Formula	System	Theory	Remark	Result
an antiparallel bilayer of SnS2 on GaSe in AbbA BaC stacking	sites lettered from the bottom, anions in capitals, strained to a common lattice	rev-vdW-DF2	not checked against measurements; sensitive to the choice of valence shells	interlayer distance between facing atomic planes 3.090 Å
180°-twisted PtSe<sub>2</sub> bilayer with AbC AcB stacking	out-of-plane pressure of 1 GPa, stacking labeled bottom to top, anions in uppercase	DFT-LDA	not checked against measurements	interlayer distance between facing atomic planes 2.557 Å; electrostatic potential of the top vacuum region relative to the bottom one 120.0 mV; interlayer shear frequency ω<sub>S</sub> in the rigid-layer model 22.7 cm-1; rigid-layer compressional mode frequency 37.3 cm-1; change in average atomic-site electrostatic potential from the bottom layer to the top layer 104.3 mV
bilayer of α-In2Se3 (fourfold side down) in AbBcA BcCaB stacking	stacking notation starts at the bottom, capitals mark anions	optB86b-vdW	not checked against measurements; rough, as the gap is nearly or fully closed; a layer's own planes slip at some shifts, so it may keep its form only by symmetry; sensitive to the choice of valence shells	interlayer distance between facing atomic planes 2.918 Å
a bilayer of α-In2Se3-type In2S3 (fourfold side up) on α-In2Se3-type In2S3 (fourfold side down) in AbBcA BaCcB stacking	sites lettered from the bottom, anions in capitals	optB86b-vdW	not checked against measurements; a layer's own planes slip at some shifts, so it may keep its form only by symmetry; sensitive to the choice of valence shells	interlayer distance between facing atomic planes 2.895 Å
an antiparallel bilayer of SnS2 in AbC AcB stacking	under a vertical pressure of 1 GPa, sites lettered from the bottom, anions in capitals	rev-vdW-DF2	not checked against measurements; sensitive to the choice of valence shells	interlayer distance between facing atomic planes 2.775 Å
an antiparallel bilayer of WS2 in AbA BaB stacking	sites lettered from the bottom, anions in capitals	rev-vdW-DF2	not checked against measurements; sensitive to the choice of valence shells	interlayer distance between facing atomic planes 3.057 Å
bilayer heterostructure of H-MoSTe atop MoSe<sub>2</sub> (stacking sequence AbA BaB, Te-Mo-S with Te at the interface)	site letters run upward, cations lowercase and anions uppercase, layers constrained to equal in-plane lattice constants	optB86b-vdW	not checked against measurements; sensitive to the choice of valence shells	interlayer distance between facing atomic planes 3.316 Å
parallel bilayer GaSe with AbbA BccB stacking	stacking notation starts at the bottom, capitals mark anions	DFT-LDA	not checked against measurements	interlayer distance between facing atomic planes 3.098 Å; electrostatic potential of the top vacuum region relative to the bottom one -30.8 mV; interlayer shear frequency ω<sub>S</sub> in the rigid-layer model 14.1 cm-1; rigid-layer compressional mode frequency 24.9 cm-1; change in average atomic-site electrostatic potential from the bottom layer to the top layer -32.3 mV
parallel bilayer InSe with AbbA BccB stacking	stacking notation starts at the bottom, capitals mark anions	rev-vdW-DF2	not checked against measurements; sensitive to the choice of valence shells	interlayer distance between facing atomic planes 3.014 Å
vdW bilayer with a WSe<sub>2</sub> lower layer and a WSSe upper layer (inner Se, central W, outer S) stacked AbA BaB	site letters run upward, cations lowercase and anions uppercase, layers constrained to equal in-plane lattice constants	rev-vdW-DF2	not checked against measurements; sensitive to the choice of valence shells	interlayer distance between facing atomic planes 3.188 Å
antiparallel two-layer stack with H-MoTe<sub>2</sub> below, HfS<sub>2</sub> above and atomic planes ordered AbA BaC from the bottom up	site letters run upward, cations lowercase and anions uppercase, layers constrained to equal in-plane lattice constants	optB86b-vdW	not checked against measurements; rough, as the gap is nearly or fully closed; sensitive to the choice of valence shells	interlayer distance between facing atomic planes 3.260 Å
rhombohedral-stacked bilayer BN (Ab Bc from bottom to top)	under +2% biaxial strain, stacking listed bottom to top, anions in uppercase	rev-vdW-DF2	not checked against measurements; sensitive to the choice of valence shells	interlayer distance between facing atomic planes 3.285 Å